First-principles data

PBEsol on HSE06 geometries gives fluorine at an interstitial site complexed with a vacancy in Si (charge -1, spin 1, about C3v symmetry, nucleus: Si with 3 Si at 2.33 to 2.36 Å, with the most spin, mean of 3 alike) (remark: the isotropic part lacks core polarization) an isotropic hyperfine interaction with the ²⁹Si nucleus of -179 MHz and an axial component b of the ²⁹Si hyperfine tensor (A∥ = a + 2b) of -13.7 MHz.
PBEsol on HSE06 geometries predicts that oxygen at an interstitial site complexed with carbon-site chlorine in 4H-SiC in P6₃mc, #186 (4H polytype, charge 0, spin 1/2, on the quasi-cubic site of C, about Cs symmetry, nucleus: Si with 4 C at 1.87 to 1.90 Å and 1 Si at 2.59 Å, 2.59 Å from the atom with the most spin, mean of 2 alike) (remark: rough, as it's sensitive to the k-mesh; the isotropic part lacks core polarization) has an isotropic hyperfine interaction with the ²⁹Si nucleus of -25.4 MHz and an axial component b of the ²⁹Si hyperfine tensor (A∥ = a + 2b) of -1.71 MHz.
HSE06 predicts that oxygen-site nitrogen complexed with silicon-site carbon in low quartz (SiO₂) (charge 0, spin 1/2, about C1 symmetry, nucleus: Si with 4 O at 1.61 to 1.64 Å, 3.62 Å from the atom with the most spin) (remark: the isotropic part lacks core polarization) has an isotropic hyperfine interaction with the ²⁹Si nucleus of -2.67 MHz and an axial component b of the ²⁹Si hyperfine tensor (A∥ = a + 2b) of -0.72 MHz.
HSE06 predicts that F on O's site next to a vacancy of N in Si2N2O in Cmc21 (charge +1, spin 1/2, about C1 symmetry, nucleus: Si with 1 O at 1.62 Å and 3 N at 1.71 to 1.72 Å, 2.92 Å from the atom with the most spin) (remark: this charge is never the stable one; the isotropic part lacks core polarization) has an isotropic hyperfine interaction with the ²⁹Si nucleus of -19.7 MHz and an axial component b of the ²⁹Si hyperfine tensor (A∥ = a + 2b) of -1.81 MHz.